At the harmonic transition-state theory on optB88-vdW//rev-vdW-DF2 level, CH₃CCH* → CH₃C* + CH* on Co/Si-terminated CoSi₂(110) (remark: the same calculation in rev-vdW-DF2 missed its lab check on barriers) shows a log10 of the forward rate constant in s⁻¹ at 200 °C of -4.3, a log10 of the forward rate constant in s⁻¹ at 300 °C of -1.2, a log10 of the forward rate constant in s⁻¹ at 400 °C of 0.9, a lg(k_rev/s⁻¹) at 300 °C, site-normalised, unit coverages of 1.1 and a log10 of the reactive sticking coefficient at 300 °C of 0.0.
At the harmonic transition-state theory on RPBE//rev-vdW-DF2 level, the reaction Ru(cymene)(chd)* → Ru(cymene)* + chd* on Ru(10-15) precovered with 5.9 NH per nm² (1.69 nm² cell, chd: 1,3-cyclohexadiene, cymene: p-cymene) (remark: the layer rearranges into a higher form than its reference, and a lower one may exist; an adsorbate's ring lies on the surface, and has nearly left its metal; an adsorbed state may be short-lived; the search may have missed a lower arrangement of the layer; may be too fast, as any rise to the separated fragments isn't counted; the reactant is unbound in this method, so this means little) shows a log10 of the forward rate constant in s⁻¹ at 200 °C of 13.0, a log10 of the forward rate constant in s⁻¹ at 300 °C of 13.1 and a log10 of the forward rate constant in s⁻¹ at 400 °C of 13.1.
According to harmonic transition-state theory on RPBE//rev-vdW-DF2, the reaction MoH2Cp2* → MoHCp2* + H* on Mo(110) precovered with 10.3 CO per nm² (periodic surface cell of 1.75 square nanometres) (remark: an adsorbate's ring lies on the surface, and has nearly left its metal; an adsorbed state may be short-lived; may be too fast, as any rise to the separated fragments isn't counted; the reactant is unbound in this method, so this means little) has a log10 of the forward rate constant in s⁻¹ at 200 °C of 5.9, a log10 of the forward rate constant in s⁻¹ at 300 °C of 7.0 and a log10 of the forward rate constant in s⁻¹ at 400 °C of 7.8.
According to harmonic transition-state theory on r2SCAN+rVV10//rev-vdW-DF2, the reaction SiH2I2* → SiH2I* + I* on Si-terminated NbSi2(10-12) precovered with 5.2 I per nm² (1.53 nm² cell) (remark: the same calculation in rev-vdW-DF2 missed its lab check on clean surfaces' barriers; the surface itself rearranges; a lower path, on which other bonds change too, may exist) has a log10 of the forward rate constant in s⁻¹ at 200 °C of -0.9, a log10 of the forward rate constant in s⁻¹ at 300 °C of 1.4 and a log10 of the forward rate constant in s⁻¹ at 400 °C of 2.9.
According to harmonic transition-state theory on r2SCAN+rVV10//rev-vdW-DF2, the elementary step *CH₃CH₂OH → *CH₃CH₂O + *H on Rh(111) in the presence of 1.9 adsorbed MeCp per nm² (periodic surface cell of 1.57 square nanometres) (remark: the same calculation in rev-vdW-DF2 missed its lab check on clean surfaces' barriers; the slab's lower magnetic state isn't used) has a log10 of the forward rate constant in s⁻¹ at 200 °C of 7.5, a log10 of the forward rate constant in s⁻¹ at 300 °C of 8.4, a log10 of the forward rate constant in s⁻¹ at 400 °C of 9.0 and a lg(k_rev/s⁻¹) at 300 °C, site-normalised, unit coverages of 5.7.
According to harmonic transition-state theory on rev-vdW-DF2, the reaction AlH(iPr-amd)* → AlH* + iPr-amd* on Al-terminated NiAl(100) (iPr-amd: N,N'-diisopropylacetamidinate) (remark: this method missed its lab check on barriers; the barrier may be too low, as DFT didn't follow the whole path) has a log10 of the forward rate constant in s⁻¹ at 200 °C of 4.9, a log10 of the forward rate constant in s⁻¹ at 300 °C of 6.6, a log10 of the forward rate constant in s⁻¹ at 400 °C of 7.7 and a lg(k_rev/s⁻¹) at 300 °C, site-normalised, unit coverages of 2.1.
According to harmonic transition-state theory on r2SCAN+rVV10//rev-vdW-DF2, the reaction Ru(dmbd)(CO)3* → Ru(dmbd)(CO)2* + CO* on Al/Ru-terminated RuAl(110) (dmbd: 2,3-dimethylbutadiene) (remark: the same calculation in rev-vdW-DF2 missed its lab check on barriers; the slab's lower magnetic state isn't used) has a log10 of the forward rate constant in s⁻¹ at 200 °C of 12.2, a log10 of the forward rate constant in s⁻¹ at 300 °C of 12.3, a log10 of the forward rate constant in s⁻¹ at 400 °C of 12.4, a lg(k_rev/s⁻¹) at 300 °C, site-normalised, unit coverages of -0.9 and a log10 of the reactive sticking coefficient at 300 °C of 0.0.
At the harmonic transition-state theory on rev-vdW-DF2 level, the reaction Ti(N(CH3)2)2Cl2* → Ti(CH3NCH2)(N(CH3)2)Cl2* + H* on Si-terminated C54-TiSi2(111) precovered with 17.6 Ti per nm² (1.36 nm² cell) (remark: this method missed its lab check on clean surfaces' barriers; the program warned about an electronic state; an adsorbed state may be short-lived; it may split as it lands; may be too fast, as any rise to the separated fragments isn't counted) shows a log10 of the forward rate constant in s⁻¹ at 200 °C of 9.9, a log10 of the forward rate constant in s⁻¹ at 300 °C of 10.4 and a log10 of the forward rate constant in s⁻¹ at 400 °C of 10.9.
At the harmonic transition-state theory on RPBE//rev-vdW-DF2 level, the reaction Ir(EtCp)(CO)2* + O* → Ir(CO)2* + cyclo[C(CH2CH3)(O)CHCHCHCH]* on Ir(111) precovered with 7.4 O per nm² (periodic surface cell of 1.61 square nanometres) (remark: the barrier may be too low, as DFT didn't follow the whole path; DFT didn't follow the whole path; may be too fast, as any rise to the separated fragments isn't counted) shows a log10 of the forward rate constant in s⁻¹ at 200 °C, per site at unit coverages of -5.8, a log10 of the forward rate constant in s⁻¹ at 300 °C, per site at unit coverages of -2.4 and a log10 of the forward rate constant in s⁻¹ at 400 °C, per site at unit coverages of -0.1.
At the harmonic transition-state theory on r2SCAN+rVV10//rev-vdW-DF2 level, the bond-breaking step that turns adsorbed HfHNF into adsorbed HfNF plus hydrogen adatom on Hf/N-terminated HfN(100) (remark: the same calculation in rev-vdW-DF2 missed its lab check on barriers) shows a log10 of the forward rate constant in s⁻¹ at 200 °C of 3.7, a log10 of the forward rate constant in s⁻¹ at 300 °C of 5.4, a log10 of the forward rate constant in s⁻¹ at 400 °C of 6.7 and a lg(k_rev/s⁻¹) at 300 °C, site-normalised, unit coverages of 8.7.
At the harmonic transition-state theory on r2SCAN+rVV10//rev-vdW-DF2 level, the reaction Ta(CH₃)₃Cl₂* + H* → Ta(CH₃)₃Cl* + HCl* on Al-terminated Al₃Ta(110) precovered with 17.2 H per nm² (periodic surface cell of 1.4 square nanometres) (remark: the same calculation in rev-vdW-DF2 missed its lab check on clean surfaces' barriers; the surface itself rearranges; the layer rearranges into a higher form than its reference, and a lower one may exist; the barrier may be too high, as the path starts above the reactants' lowest state; the search may have missed a lower arrangement of the layer; may include a further rebuilding of the surface; the path's real top is probably higher; a lower path may have been missed; only an estimate, as no saddle converged; may be too fast, as any rise to the separated fragments isn't counted) shows a log10 of the forward rate constant in s⁻¹ at 200 °C, per site at unit coverages of -23.7, a log10 of the forward rate constant in s⁻¹ at 300 °C, per site at unit coverages of -16.9 and a log10 of the forward rate constant in s⁻¹ at 400 °C, per site at unit coverages of -12.1.
At the harmonic transition-state theory on RPBE//rev-vdW-DF2 level, the reaction Al(EtCp)Cl* → Al(EtCp)* + Cl* on Al/Co-terminated CoAl(110) (remark: an adsorbate's ring lies on the surface, and has nearly left its metal; the barrier may be too low, as DFT didn't follow the whole path) shows a log10 of the forward rate constant in s⁻¹ at 200 °C of -0.5, a log10 of the forward rate constant in s⁻¹ at 300 °C of 1.8 and a log10 of the forward rate constant in s⁻¹ at 400 °C of 3.3.
According to harmonic transition-state theory on optB88-vdW//rev-vdW-DF2, the reaction IrF6* → IrF5* + F* on Al/Ir-terminated IrAl(110) precovered with 7.8 H per nm² (1.02 nm² cell) (remark: the same calculation in rev-vdW-DF2 missed its lab check on clean surfaces' barriers; the layer rearranges into a higher form than its reference, and a lower one may exist; an adsorbed state may be short-lived; may be too fast, as any rise to the separated fragments isn't counted) has a log10 of the forward rate constant in s⁻¹ at 200 °C of 12.4, a log10 of the forward rate constant in s⁻¹ at 300 °C of 12.4 and a log10 of the forward rate constant in s⁻¹ at 400 °C of 12.4.
At the harmonic transition-state theory on RPBE//rev-vdW-DF2 level, AlH₂(CH₃)(ads) → AlH₂(ads) + CH₃(ads) on Ni₂Al₃(101̄1) with Al termination shows a log10 of the forward rate constant in s⁻¹ at 200 °C of 3.2, a log10 of the forward rate constant in s⁻¹ at 300 °C of 4.8, a log10 of the forward rate constant in s⁻¹ at 400 °C of 5.8, a lg(k_rev/s⁻¹) at 300 °C, site-normalised, unit coverages of 6.4 and a log10 of the reactive sticking coefficient at 300 °C of 0.0.
At the harmonic transition-state theory on RPBE//rev-vdW-DF2 level, the reaction Zr(MeCp)2(CH3)* → Zr(MeCp)(CH3)* + (MeCp)* on Si-terminated ZrSi2(021) (axes c < a < b) (remark: DFT didn't follow the whole path; further bonds break past the saddle) shows a log10 of the forward rate constant in s⁻¹ at 200 °C of 6.0, a log10 of the forward rate constant in s⁻¹ at 300 °C of 7.4, a log10 of the forward rate constant in s⁻¹ at 400 °C of 8.3 and a lg(k_rev/s⁻¹) at 300 °C, site-normalised, unit coverages of 3.6.
According to harmonic transition-state theory on r2SCAN+rVV10//rev-vdW-DF2, RuCl₄* dissociation to RuCl₃* + Cl* on the Ru/Si termination of CsCl-type RuSi(110), I-precovered at 4.1 nm⁻² (periodic surface cell of 0.97 square nanometres) (remark: the same calculation in rev-vdW-DF2 missed its lab check on clean surfaces' barriers; the layer rearranges into a higher form than its reference, and a lower one may exist; an adsorbed state may be short-lived; the saddle has no imaginary mode on a rigid slab; may be too fast, as any rise to the separated fragments isn't counted; may be bound too weakly, as this method favours another spin) has a log10 of the forward rate constant in s⁻¹ at 200 °C of 6.2, a log10 of the forward rate constant in s⁻¹ at 300 °C of 7.3 and a log10 of the forward rate constant in s⁻¹ at 400 °C of 8.0.
At the harmonic transition-state theory on r2SCAN+rVV10//rev-vdW-DF2 level, the reaction Ni(CH3C(O)CHC(CH2)O)(acac)* → Ni(acac)* + CH3C(O)CHC(CH2)O* on Si-terminated NiSi2(111) (acac: acetylacetonate) (remark: the same calculation in rev-vdW-DF2 missed its lab check on barriers; the barrier may be far too high, as the path may not begin at the reactant's lowest pose) shows a log10 of the forward rate constant in s⁻¹ at 200 °C of 7.9, a log10 of the forward rate constant in s⁻¹ at 300 °C of 9.0, a log10 of the forward rate constant in s⁻¹ at 400 °C of 9.8 and a lg(k_rev/s⁻¹) at 300 °C, site-normalised, unit coverages of 3.8.
According to harmonic transition-state theory on RPBE//rev-vdW-DF2, the reaction Al(N(CH3)2)I2* → Al(N(CH3)2)I* + I* on Al/Cu-terminated η2-CuAl(001) (axes b < c < a) has a log10 of the forward rate constant in s⁻¹ at 200 °C of 9.4, a log10 of the forward rate constant in s⁻¹ at 300 °C of 10.0, a log10 of the forward rate constant in s⁻¹ at 400 °C of 10.4, a lg(k_rev/s⁻¹) at 300 °C, site-normalised, unit coverages of 8.0 and a log10 of the reactive sticking coefficient at 300 °C of 0.0.
At the harmonic transition-state theory on optB88-vdW//rev-vdW-DF2 level, SiH₃Cl(ads) → SiH₃(ads) + Cl(ads) on MoSi₂(112) (tetragonal, Si termination, F precoverage 16.9 nm⁻²) (periodic surface cell of 1.24 square nanometres) (remark: the same calculation in rev-vdW-DF2 missed its lab check on clean surfaces' barriers; the surface itself rearranges; the layer has a lower arrangement that the search missed; may include a further rebuilding of the surface) shows a log10 of the forward rate constant in s⁻¹ at 200 °C of -19.2, a log10 of the forward rate constant in s⁻¹ at 300 °C of -13.9 and a log10 of the forward rate constant in s⁻¹ at 400 °C of -10.2.
At the harmonic transition-state theory on r2SCAN+rVV10//rev-vdW-DF2 level, the reaction CH3CNCH3* → CH3CNCH2* + H* on Al/Cu-terminated θ-CuAl2(101) (remark: the same calculation in rev-vdW-DF2 missed its lab check on barriers) shows a log10 of the forward rate constant in s⁻¹ at 200 °C of 1.8, a log10 of the forward rate constant in s⁻¹ at 300 °C of 3.6, a log10 of the forward rate constant in s⁻¹ at 400 °C of 4.9 and a lg(k_rev/s⁻¹) at 300 °C, site-normalised, unit coverages of 5.5.
At the harmonic transition-state theory on optB88-vdW//rev-vdW-DF2 level, the bond scission of adsorbed CH₃NH that gives CH₂NH* and H* on platinum (111) (remark: the same calculation in rev-vdW-DF2 missed its lab check on barriers) shows a log10 of the forward rate constant in s⁻¹ at 200 °C of 7.8, a log10 of the forward rate constant in s⁻¹ at 300 °C of 8.8, a log10 of the forward rate constant in s⁻¹ at 400 °C of 9.4 and a lg(k_rev/s⁻¹) at 300 °C, site-normalised, unit coverages of 7.1.
According to harmonic transition-state theory on optB88-vdW//rev-vdW-DF2, the reaction NiCl2* → NiCl* + Cl* on Ni/Si-terminated NiSi(111) precovered with 3.5 N(CH3)2 per nm² (1.16 nm² cell) (remark: the same calculation in rev-vdW-DF2 missed its lab check on clean surfaces' barriers; the layer rearranges into a higher form than its reference, and a lower one may exist; it may split as it lands) has a log10 of the forward rate constant in s⁻¹ at 200 °C of 7.7, a log10 of the forward rate constant in s⁻¹ at 300 °C of 8.6 and a log10 of the forward rate constant in s⁻¹ at 400 °C of 9.1.
At the harmonic transition-state theory on rev-vdW-DF2 level, the surface reaction PH(ads) → H(ads) + P(ads) on Si-terminated Mo₅Si₃(110) (remark: this method missed its lab check on barriers; the barrier may be too low, as DFT didn't follow the whole path) shows a log10 of the forward rate constant in s⁻¹ at 200 °C of 11.9, a log10 of the forward rate constant in s⁻¹ at 300 °C of 12.1, a log10 of the forward rate constant in s⁻¹ at 400 °C of 12.2 and a lg(k_rev/s⁻¹) at 300 °C, site-normalised, unit coverages of 6.2.
According to harmonic transition-state theory on r2SCAN+rVV10//rev-vdW-DF2, dissociation of adsorbed SiH₂Cl₂ into SiH₂Cl* and Cl* on the Co/Si-terminated (100) surface of CoSi at a Cp precoverage of 1.9 nm⁻² (periodic surface cell of 1.56 square nanometres) (remark: the same calculation in rev-vdW-DF2 missed its lab check on clean surfaces' barriers; the barrier may be too high, as the path starts above the reactants' lowest state; the slab's lower magnetic state isn't used) has a log10 of the forward rate constant in s⁻¹ at 200 °C of 7.4, a log10 of the forward rate constant in s⁻¹ at 300 °C of 8.3, a log10 of the forward rate constant in s⁻¹ at 400 °C of 9.0, a lg(k_rev/s⁻¹) at 300 °C, site-normalised, unit coverages of 6.6 and a log10 of the unblocked reaction probability per gas-surface encounter at 300 °C (no blocking by the layer) of 0.0.